Relaxed structures from a DFT study of these cases, among others:
- the reaction HCl(g) → HCl(surface, split or whole) on hydroxylated MgO(111), with 13.1 bridging OH per nm², after adsorbing 1.1 HCl per nm²
- the removal of one surface atom as H2O(g) on hydroxylated MgO(111), with 13.1 bridging OH per nm², after adsorbing 1.1 HCl per nm²
- the reaction HCl(g) → HCl(surface, split or whole) on hydroxylated MgO(111), with 13.1 bridging OH per nm², after adsorbing 2.2 HCl per nm²
- the removal of one surface atom as H2O(g) on hydroxylated MgO(111), with 13.1 bridging OH per nm², after adsorbing 2.2 HCl per nm²
- the removal of one surface atom as MgCl2(g) on hydroxylated MgO(111), with 13.1 bridging OH per nm², after adsorbing 2.2 HCl per nm²
- the reaction HCl(g) → HCl(surface, split or whole) on hydroxylated MgO(111), with 13.1 bridging OH per nm², after adsorbing 4.4 HCl per nm²
- the removal of one surface atom as MgCl2(g) on hydroxylated MgO(111), with 13.1 bridging OH per nm², after adsorbing 4.4 HCl per nm²
- the removal of one surface atom as H2O(g) on hydroxylated MgO(111), with 13.1 bridging OH per nm², after adsorbing 4.4 HCl per nm²

They can include metastable forms and reference structures, such as a clean host or a free molecule. Learned potentials proposed many of the starting structures, and made any amorphous part.

The starting surface (H24Mg36O48), relaxed in r2SCAN+rVV10 with the first 36 atoms held:
108
Lattice="10.2758 0 0 -5.1379 8.8991 0 0 0 28" pbc="T T F"
H 0.854 1.482 2
H 5.992 1.482 2
H 3.423 2.966 2
H 8.561 2.966 2
H 0.854 4.449 2
H 5.992 4.449 2
H -1.714 5.932 2
H 3.423 5.932 2
H 0.854 7.415 2
H 5.992 7.415 2
H -1.715 8.898 2
H 3.424 8.898 2
O 0.855 1.48 2.954
O 5.993 1.48 2.954
O 3.424 2.963 2.954
O 8.562 2.963 2.954
O 0.855 4.446 2.954
O 5.993 4.446 2.954
O -1.714 5.929 2.954
O 3.424 5.929 2.954
O 0.855 7.412 2.954
O 5.993 7.412 2.954
O -1.714 8.896 2.954
O 3.424 8.896 2.954
Mg 2.567 1.48 4.016
Mg 7.705 1.48 4.016
Mg -0.002 2.963 4.016
Mg 5.136 2.963 4.016
Mg 2.567 4.446 4.016
Mg 7.705 4.446 4.016
Mg -0.002 5.93 4.016
Mg 5.136 5.93 4.016
Mg -2.57 7.413 4.016
Mg 2.567 7.413 4.016
Mg -0.002 8.896 4.016
Mg 5.136 8.896 4.016
O 4.28 1.48 5.235
O 9.418 1.48 5.236
O 1.711 2.964 5.236
O 6.849 2.963 5.236
O -0.858 4.447 5.235
O 4.28 4.446 5.236
O 1.711 5.93 5.236
O 6.849 5.93 5.236
O -0.858 7.413 5.236
O 4.28 7.413 5.235
O -3.427 8.896 5.236
O 1.711 8.896 5.236
Mg 0.855 1.48 6.448
Mg 5.993 1.48 6.449
Mg 3.424 2.963 6.448
Mg 8.562 2.963 6.448
Mg 0.855 4.447 6.448
Mg 5.993 4.446 6.448
Mg -1.714 5.93 6.448
Mg 3.424 5.929 6.448
Mg 0.855 7.413 6.448
Mg 5.993 7.413 6.448
Mg -1.714 8.896 6.449
Mg 3.424 8.896 6.448
O 2.567 1.48 7.661
O 7.705 1.48 7.662
O -0.002 2.963 7.661
O 5.136 2.963 7.661
O 2.568 4.447 7.661
O 7.705 4.446 7.662
O -0.002 5.929 7.662
O 5.137 5.929 7.661
O -2.57 7.413 7.662
O 2.568 7.413 7.661
O -0.002 8.896 7.661
O 5.136 8.896 7.661
Mg 4.28 1.48 8.88
Mg 9.419 1.48 8.88
Mg 1.712 2.963 8.88
Mg 6.849 2.963 8.88
Mg -0.857 4.446 8.881
Mg 4.281 4.447 8.88
Mg 1.711 5.93 8.88
Mg 6.85 5.93 8.88
Mg -0.857 7.413 8.881
Mg 4.28 7.413 8.88
Mg -3.426 8.896 8.88
Mg 1.712 8.896 8.88
O 0.856 1.48 9.943
O 5.993 1.48 9.943
O 3.425 2.964 9.943
O 8.563 2.963 9.943
O 0.856 4.446 9.943
O 5.993 4.447 9.943
O -1.713 5.929 9.944
O 3.425 5.93 9.943
O 0.856 7.413 9.943
O 5.994 7.413 9.943
O -1.713 8.896 9.943
O 3.424 8.896 9.943
H 3.417 0 10.897
H 0.848 1.476 10.897
H 5.987 1.477 10.896
H 3.413 2.966 10.896
H 8.559 2.962 10.896
H 0.849 4.447 10.896
H 5.987 4.439 10.896
H -1.723 5.929 10.897
H 3.421 5.932 10.896
H 0.847 7.411 10.896
H 5.989 7.409 10.896
H 3.418 8.894 10.897

The surface at one coverage (ClH25Mg36O48), relaxed in r2SCAN+rVV10 with the first 36 atoms held:
110
Lattice="10.2758 0 0 -5.1379 8.8991 0 0 0 28" pbc="T T F"
H 0.854 1.482 2
H 5.992 1.482 2
H 3.423 2.966 2
H 8.561 2.966 2
H 0.854 4.449 2
H 5.992 4.449 2
H -1.714 5.932 2
H 3.423 5.932 2
H 0.854 7.415 2
H 5.992 7.415 2
H -1.715 8.898 2
H 3.424 8.898 2
O 0.855 1.48 2.954
O 5.993 1.48 2.954
O 3.424 2.963 2.954
O 8.562 2.963 2.954
O 0.855 4.446 2.954
O 5.993 4.446 2.954
O -1.714 5.929 2.954
O 3.424 5.929 2.954
O 0.855 7.412 2.954
O 5.993 7.412 2.954
O -1.714 8.896 2.954
O 3.424 8.896 2.954
Mg 2.567 1.48 4.016
Mg 7.705 1.48 4.016
Mg -0.002 2.963 4.016
Mg 5.136 2.963 4.016
Mg 2.567 4.446 4.016
Mg 7.705 4.446 4.016
Mg -0.002 5.93 4.016
Mg 5.136 5.93 4.016
Mg -2.57 7.413 4.016
Mg 2.567 7.413 4.016
Mg -0.002 8.896 4.016
Mg 5.136 8.896 4.016
O 4.278 1.481 5.236
O 9.418 1.483 5.239
O 1.709 2.965 5.239
O 6.849 2.963 5.236
O -0.855 4.442 5.242
O 4.281 4.447 5.234
O 1.712 5.93 5.236
O 6.849 5.926 5.231
O -0.855 7.411 5.231
O 4.281 7.415 5.235
O -3.428 8.898 5.232
O 1.71 8.896 5.234
Mg 0.854 1.485 6.437
Mg 3.433 2.968 6.445
Mg 8.556 2.97 6.45
Mg 5.992 7.402 6.437
Mg -1.705 8.892 6.438
Mg 3.414 8.887 6.44
Mg 5.99 1.479 6.455
Mg 5.994 4.448 6.458
Mg 0.854 4.455 6.453
Mg -1.712 5.928 6.455
Mg 3.426 5.93 6.456
Mg 0.853 7.412 6.457
O -2.567 7.407 7.627
O 0.006 0.014 7.657
O 2.546 1.484 7.662
O 7.698 1.476 7.652
O 0.004 2.948 7.702
O 5.136 2.964 7.663
O -2.565 4.443 7.671
O 2.574 4.45 7.655
O -0.001 5.926 7.667
O 5.14 5.934 7.66
O 2.569 7.415 7.662
O -0.007 8.897 7.66
Mg 9.365 1.442 8.814
Mg 1.762 2.994 8.839
Mg -3.405 8.856 8.79
Mg 4.287 1.474 8.899
Mg 6.856 2.965 8.891
Mg 4.295 4.444 8.908
Mg -0.865 4.467 8.913
Mg -3.432 5.946 8.904
Mg 1.71 5.932 8.895
Mg -0.868 7.428 8.903
Mg 4.285 7.403 8.9
Mg 1.706 8.884 8.906
O 3.378 0.022 9.914
O 8.575 0 9.932
O 6.01 1.484 9.944
O 3.421 2.955 9.938
O 6.016 4.444 9.95
O 3.421 5.92 9.944
O 0.847 7.403 9.948
O -4.279 7.463 9.915
O -1.648 2.929 9.967
O 0.859 4.407 9.951
O -1.72 5.941 9.95
O 0.788 1.607 10.184
H 0.243 2.336 10.539
H 3.164 0.008 10.856
H 8.685 0.004 10.881
H 5.913 1.446 10.894
H 3.354 2.854 10.887
H 8.361 2.932 10.885
H 5.969 4.51 10.901
H 0.959 4.558 10.89
H 3.48 5.973 10.896
H -1.782 6.052 10.897
H 0.81 7.457 10.901
H -4.161 7.647 10.857
H 1.104 1.089 11.04
Cl 1.609 0.207 12.534

The surface at one coverage (Cl2H26Mg36O48), relaxed in r2SCAN+rVV10 with the first 36 atoms held:
112
Lattice="10.2758 0 0 -5.1379 8.8991 0 0 0 28" pbc="T T F"
H 0.854 1.482 2
H 5.992 1.482 2
H 3.423 2.966 2
H 8.561 2.966 2
H 0.854 4.449 2
H 5.992 4.449 2
H -1.714 5.932 2
H 3.423 5.932 2
H 0.854 7.415 2
H 5.992 7.415 2
H -1.715 8.898 2
H 3.424 8.898 2
O 0.855 1.48 2.954
O 5.993 1.48 2.954
O 3.424 2.963 2.954
O 8.562 2.963 2.954
O 0.855 4.446 2.954
O 5.993 4.446 2.954
O -1.714 5.929 2.954
O 3.424 5.929 2.954
O 0.855 7.412 2.954
O 5.993 7.412 2.954
O -1.714 8.896 2.954
O 3.424 8.896 2.954
Mg 2.567 1.48 4.016
Mg 7.705 1.48 4.016
Mg -0.002 2.963 4.016
Mg 5.136 2.963 4.016
Mg 2.567 4.446 4.016
Mg 7.705 4.446 4.016
Mg -0.002 5.93 4.016
Mg 5.136 5.93 4.016
Mg -2.57 7.413 4.016
Mg 2.567 7.413 4.016
Mg -0.002 8.896 4.016
Mg 5.136 8.896 4.016
O 4.281 1.477 5.234
O 9.418 1.48 5.236
O 1.712 2.965 5.235
O 6.851 2.962 5.233
O -0.861 4.446 5.232
O 4.28 4.448 5.234
O 1.712 5.932 5.236
O 6.845 5.931 5.238
O -0.859 7.415 5.234
O 4.279 7.414 5.24
O -3.426 8.897 5.236
O 1.714 8.892 5.241
Mg 3.422 2.951 6.439
Mg 0.843 4.435 6.434
Mg 6.003 4.443 6.442
Mg 3.425 5.935 6.436
Mg -4.273 7.418 6.449
Mg 0.847 7.421 6.444
Mg 8.561 0.006 6.454
Mg 0.856 1.48 6.458
Mg 5.995 1.479 6.458
Mg 8.559 2.962 6.457
Mg -1.719 5.931 6.454
Mg -1.713 8.897 6.46
O 5.14 2.957 7.636
O -0.013 5.929 7.633
O 0.005 0.002 7.656
O 2.572 1.485 7.665
O 7.705 1.478 7.668
O 0 2.966 7.657
O 7.697 4.448 7.664
O 2.576 4.462 7.656
O 5.115 5.933 7.674
O -2.571 7.413 7.666
O 2.576 7.395 7.697
O 0.006 8.891 7.67
Mg 4.298 4.404 8.788
Mg 1.645 5.89 8.788
Mg 4.329 7.452 8.844
Mg 6.841 0.012 8.914
Mg 4.274 1.493 8.908
Mg 9.416 1.487 8.897
Mg 1.708 2.958 8.91
Mg 6.84 2.976 8.91
Mg -0.863 4.437 8.894
Mg -3.415 5.929 8.912
Mg -0.845 7.415 8.894
Mg -3.411 8.898 8.912
O 0.85 1.472 9.947
O 3.429 3.019 9.919
O 8.552 2.961 9.949
O 0.864 4.456 9.915
O 5.932 4.477 9.926
O -1.692 5.933 9.945
O 5.987 7.408 9.941
O 3.426 8.866 9.949
O 5.987 1.49 9.95
O 0.93 7.367 9.959
O -1.692 8.893 9.951
O 3.356 6.071 10.193
H 2.738 6.747 10.543
H 3.444 0.013 10.906
H 8.628 0.091 10.894
H 0.896 1.539 10.899
H 5.953 1.525 10.904
H -1.697 3.017 10.902
H 3.501 3.15 10.87
H 5.805 4.437 10.877
H 0.873 4.588 10.866
H -1.686 5.894 10.9
H 0.723 7.238 10.888
H 5.959 7.37 10.895
H 3.667 5.567 11.013
Cl 4.057 4.666 12.675
H 2.4 5.295 12.898
Cl 1.098 5.826 12.952

The surface at one coverage (Cl4H28Mg36O48), relaxed in r2SCAN+rVV10 with the first 36 atoms held:
116
Lattice="10.2758 0 0 -5.1379 8.8991 0 0 0 28" pbc="T T F"
H 0.854 1.482 2
H 5.992 1.482 2
H 3.423 2.966 2
H 8.561 2.966 2
H 0.854 4.449 2
H 5.992 4.449 2
H -1.714 5.932 2
H 3.423 5.932 2
H 0.854 7.415 2
H 5.992 7.415 2
H -1.715 8.898 2
H 3.424 8.898 2
O 0.855 1.48 2.954
O 5.993 1.48 2.954
O 3.424 2.963 2.954
O 8.562 2.963 2.954
O 0.855 4.446 2.954
O 5.993 4.446 2.954
O -1.714 5.929 2.954
O 3.424 5.929 2.954
O 0.855 7.412 2.954
O 5.993 7.412 2.954
O -1.714 8.896 2.954
O 3.424 8.896 2.954
Mg 2.567 1.48 4.016
Mg 7.705 1.48 4.016
Mg -0.002 2.963 4.016
Mg 5.136 2.963 4.016
Mg 2.567 4.446 4.016
Mg 7.705 4.446 4.016
Mg -0.002 5.93 4.016
Mg 5.136 5.93 4.016
Mg -2.57 7.413 4.016
Mg 2.567 7.413 4.016
Mg -0.002 8.896 4.016
Mg 5.136 8.896 4.016
O 1.714 0.002 5.239
O 6.85 0.003 5.228
O 4.277 1.485 5.239
O 9.419 1.478 5.239
O 1.709 2.965 5.244
O 6.843 2.961 5.244
O -0.861 4.441 5.232
O 4.281 4.447 5.243
O 1.715 5.923 5.227
O 6.852 5.926 5.235
O -0.863 7.415 5.227
O 4.285 7.413 5.229
Mg 8.552 0.004 6.435
Mg -1.708 5.931 6.443
Mg 3.417 5.925 6.434
Mg -4.271 7.412 6.436
Mg 0.853 7.414 6.446
Mg -1.708 8.895 6.447
Mg 0.854 1.486 6.452
Mg 5.992 1.474 6.458
Mg 3.421 2.964 6.468
Mg 8.559 2.96 6.46
Mg 5.993 4.443 6.451
Mg 0.853 4.45 6.451
O 0 5.933 7.613
O 2.563 7.416 7.609
O 0 8.894 7.636
O 2.574 1.508 7.686
O 7.716 1.49 7.685
O -0.026 2.957 7.675
O 5.106 2.967 7.692
O 2.581 4.43 7.696
O 7.71 4.423 7.667
O 5.158 5.949 7.657
O -2.591 7.413 7.668
O -5.121 8.877 7.658
Mg 4.234 7.416 8.762
Mg 1.726 0.023 8.861
Mg 4.301 1.419 8.877
Mg 9.425 1.442 8.901
Mg 1.651 2.976 8.911
Mg 6.809 2.956 8.898
Mg -0.84 4.495 8.855
Mg 4.294 4.493 8.895
Mg -3.397 5.897 8.871
Mg 1.718 5.946 8.901
Mg -0.834 7.412 8.894
Mg 1.725 8.878 8.93
O 0.86 1.446 9.904
O 5.983 1.461 9.907
O 0.85 4.476 9.898
O 5.989 4.474 9.902
O -1.719 5.952 9.897
O 3.47 5.985 9.879
O 0.864 7.412 9.921
O 3.483 8.833 9.9
O -1.734 8.877 9.902
O -4.143 7.388 10.233
Cl 8.562 2.962 10.651
Cl 3.424 2.965 10.75
H 0.647 4.596 10.833
H -1.52 5.825 10.831
H 3.513 6.178 10.821
H 3.399 0.02 10.86
H 0.824 1.501 10.858
H 5.988 1.492 10.863
H 6.031 4.434 10.857
H 0.767 7.249 10.867
H 5.399 7.293 10.906
H -3.371 7.43 10.881
H 3.475 8.781 10.859
H 2.84 4.275 12.292
O -2.632 7.653 12.361
Cl 0.032 5.965 12.691
H -1.859 7.141 12.666
Cl 4.412 7.154 12.679
H 1.682 5.266 12.955
H 3.307 5.68 12.982
H -3.346 7.495 12.995
O 2.654 4.884 13.052

The surface at one coverage (Cl6H30Mg36O48), relaxed in r2SCAN+rVV10 with the first 36 atoms held:
120
Lattice="10.2758 0 0 -5.1379 8.8991 0 0 0 28" pbc="T T F"
H 0.854 1.482 2
H 5.992 1.482 2
H 3.423 2.966 2
H 8.561 2.966 2
H 0.854 4.449 2
H 5.992 4.449 2
H -1.714 5.932 2
H 3.423 5.932 2
H 0.854 7.415 2
H 5.992 7.415 2
H -1.715 8.898 2
H 3.424 8.898 2
O 0.855 1.48 2.954
O 5.993 1.48 2.954
O 3.424 2.963 2.954
O 8.562 2.963 2.954
O 0.855 4.446 2.954
O 5.993 4.446 2.954
O -1.714 5.929 2.954
O 3.424 5.929 2.954
O 0.855 7.412 2.954
O 5.993 7.412 2.954
O -1.714 8.896 2.954
O 3.424 8.896 2.954
Mg 2.567 1.48 4.016
Mg 7.705 1.48 4.016
Mg -0.002 2.963 4.016
Mg 5.136 2.963 4.016
Mg 2.567 4.446 4.016
Mg 7.705 4.446 4.016
Mg -0.002 5.93 4.016
Mg 5.136 5.93 4.016
Mg -2.57 7.413 4.016
Mg 2.567 7.413 4.016
Mg -0.002 8.896 4.016
Mg 5.136 8.896 4.016
O 6.843 0.008 5.214
O -0.86 1.491 5.23
O 1.718 2.937 5.246
O 6.848 2.971 5.225
O 4.272 4.452 5.218
O -3.428 5.939 5.229
O -0.852 7.388 5.242
O 4.281 7.422 5.221
O 1.725 0.007 5.253
O 4.27 1.467 5.253
O -0.846 4.456 5.252
O 1.701 5.915 5.251
Mg 8.557 0.009 6.432
Mg 0.814 1.475 6.436
Mg 3.472 2.994 6.434
Mg 0.894 4.391 6.448
Mg 5.984 4.455 6.441
Mg -1.759 5.925 6.425
Mg 0.905 7.448 6.42
Mg -1.677 8.846 6.448
Mg 5.952 1.488 6.504
Mg 8.541 2.97 6.453
Mg 3.385 5.934 6.502
Mg 5.976 7.423 6.455
O 0.019 0.022 7.634
O 5.149 3.004 7.626
O -2.552 4.466 7.636
O 5.109 5.938 7.635
O 2.579 7.465 7.607
O 2.625 1.451 7.731
O 7.678 1.495 7.654
O -0.001 2.977 7.662
O 2.579 4.346 7.67
O 0.054 5.909 7.717
O -2.562 7.42 7.664
O 0.017 8.794 7.655
H 0.935 5.976 8.134
H 3.496 1.52 8.167
Mg 4.258 4.423 8.825
Mg 4.23 7.429 8.826
Mg 1.694 8.887 8.806
Mg 9.397 1.472 8.89
Mg 6.799 2.968 8.874
Mg -0.926 4.402 8.944
Mg 6.809 5.921 8.889
Mg -0.938 7.527 8.919
Mg 1.631 3.078 8.961
Mg -3.468 8.853 9.005
O 0.841 1.504 9.88
O 8.491 2.927 9.936
O 5.945 4.436 9.895
O -1.738 5.96 9.876
O 5.909 7.375 9.905
O 3.37 8.896 9.895
O 5.994 1.459 10.119
H 5.074 1.805 10.124
O 3.545 5.937 10.114
O 0.688 4.366 10.219
H 0.907 5.311 10.172
H 2.639 6.21 10.349
O -1.823 8.74 10.267
H 3.425 0.796 10.411
Cl 0.915 7.32 10.61
Cl 3.412 2.914 10.683
H 0.754 1.533 10.843
H -1.732 5.77 10.822
H 8.499 2.828 10.89
H 5.894 4.51 10.855
H 5.845 7.263 10.86
H 3.424 8.882 10.852
H 4.06 5.946 10.98
H 6.108 1.247 11.082
Mg -1.329 8.07 12.113
Mg 0.638 4.186 12.189
Cl 5.023 5.994 12.678
Cl 0.116 2.044 12.866
Cl -1.106 5.729 12.925
Cl 5.302 0.697 12.995
H 3.076 5.256 13.009
O -3.12 8.272 13.003
H 1.534 0.213 13.083
O 2.091 5.221 13.075
H -3.779 7.555 13.106
H 1.834 6.03 13.532

The surface at one coverage (Cl8H32Mg36O48), relaxed in r2SCAN+rVV10 with the first 36 atoms held:
124
Lattice="10.2758 0 0 -5.1379 8.8991 0 0 0 28" pbc="T T F"
H 0.854 1.482 2
H 5.992 1.482 2
H 3.423 2.966 2
H 8.561 2.966 2
H 0.854 4.449 2
H 5.992 4.449 2
H -1.714 5.932 2
H 3.423 5.932 2
H 0.854 7.415 2
H 5.992 7.415 2
H -1.715 8.898 2
H 3.424 8.898 2
O 0.855 1.48 2.954
O 5.993 1.48 2.954
O 3.424 2.963 2.954
O 8.562 2.963 2.954
O 0.855 4.446 2.954
O 5.993 4.446 2.954
O -1.714 5.929 2.954
O 3.424 5.929 2.954
O 0.855 7.412 2.954
O 5.993 7.412 2.954
O -1.714 8.896 2.954
O 3.424 8.896 2.954
Mg 2.567 1.48 4.016
Mg 7.705 1.48 4.016
Mg -0.002 2.963 4.016
Mg 5.136 2.963 4.016
Mg 2.567 4.446 4.016
Mg 7.705 4.446 4.016
Mg -0.002 5.93 4.016
Mg 5.136 5.93 4.016
Mg -2.57 7.413 4.016
Mg 2.567 7.413 4.016
Mg -0.002 8.896 4.016
Mg 5.136 8.896 4.016
O 6.838 0.006 5.217
O -0.86 1.493 5.225
O 1.717 2.937 5.246
O 6.849 2.972 5.221
O 4.272 4.454 5.213
O -3.426 5.941 5.23
O 1.701 5.915 5.249
O -0.851 7.387 5.247
O 4.282 7.422 5.22
O 1.726 0.007 5.252
O 4.269 1.464 5.255
O -0.846 4.457 5.254
Mg 8.555 0.01 6.432
Mg 0.808 1.473 6.421
Mg 3.477 2.995 6.423
Mg 0.892 4.399 6.446
Mg 5.992 4.457 6.436
Mg -1.759 5.93 6.44
Mg 0.898 7.444 6.432
Mg 5.953 1.483 6.506
Mg 8.54 2.969 6.452
Mg 3.385 5.936 6.492
Mg 5.98 7.421 6.459
Mg -1.677 8.836 6.458
O 0.019 0.033 7.622
O 7.681 1.49 7.641
O 5.15 3.009 7.608
O -2.554 4.467 7.64
O 5.113 5.936 7.632
O 2.581 7.455 7.601
O 2.624 1.457 7.74
O 0.004 2.978 7.666
O 2.585 4.34 7.665
O 0.054 5.889 7.725
O -2.565 7.424 7.676
O 0.006 8.79 7.681
H 3.508 1.506 8.154
H 0.917 5.995 8.168
Mg 4.281 4.445 8.789
Mg 4.234 7.424 8.823
Mg 1.704 8.861 8.816
Mg 9.386 1.468 8.901
Mg 6.793 2.952 8.857
Mg 1.638 3.05 8.901
Mg -0.95 4.401 8.946
Mg 6.82 5.918 8.932
Mg -0.96 7.539 8.993
Mg -3.506 8.86 8.983
O 0.833 1.536 9.902
O 8.491 2.925 9.931
O 5.938 4.42 9.902
O -1.721 5.935 9.897
O 5.896 7.356 9.886
O 3.389 8.876 9.88
O 6.103 1.432 10.115
O 3.478 5.914 10.077
H 2.55 6.236 10.148
O 0.713 4.349 10.233
H 5.184 1.688 10.309
O -1.936 8.736 10.322
H 3.47 0.761 10.406
H 0.831 5.302 10.455
Cl 3.486 2.865 10.57
Cl 0.909 7.296 10.61
H 8.57 0.017 10.843
H 5.737 7.534 10.833
H 0.769 1.486 10.867
H 8.483 2.834 10.889
H 5.932 4.361 10.861
H -1.659 5.92 10.865
H 6.55 1.346 11.023
H 3.761 5.901 11.022
H 0.7 3.899 11.15
Mg -2.407 8.335 12.263
Cl -4.661 8.464 12.643
Cl 7.36 1.247 12.747
Cl 0.947 3.186 12.902
Mg 3.308 3.347 13.022
O 5.4 3.599 13.024
Cl -1.446 6.341 13.014
H 6.029 2.841 13.11
Cl 3.392 5.743 13.128
H 5.796 4.366 13.456
H 0.305 7.264 13.544
H 1.436 8.506 13.457
Cl 3.823 1.058 13.598
H 1.904 6.938 13.619
O 1.191 7.605 13.874
